Computed values

clean TiN(100) versus amorphous SiO2 with a surface OH density of 4.1 per nm², initial uptake of RuO4 after the inhibitor trimethoxy(propyl)silane (100 Pa; a layer with a one-molecule gap in each cell wherever it stays), precursor supplied at 10 Pa by transition-state theory on r2SCAN+rVV10 (no better than guessing on published processes) (remark: this method missed its lab check on sticking probabilities; first steps on ideal surfaces, not a film's selectivity; one patch of a glass that a learned potential made; the limits are for a further step that takes 1 s or no time; the slab has a lower form; this approach missed its lab check on selectivity; uptake on TiN(100) may be too high) → lower limit of log10(uptake rate on TiN(100) / uptake rate on SiO2) at 150 °C 11.3, lower limit of log10(uptake rate on TiN(100) / uptake rate on SiO2) at 250 °C 10.0, lower limit of log10(uptake rate on TiN(100) / uptake rate on SiO2) at 350 °C 9.1, log10(r_TiN(100)/r_SiO2) upper bound (150 °C) 23.4, log10(r_TiN(100)/r_SiO2) upper bound (250 °C) 22.0, log10(r_TiN(100)/r_SiO2) upper bound (350 °C) 21.1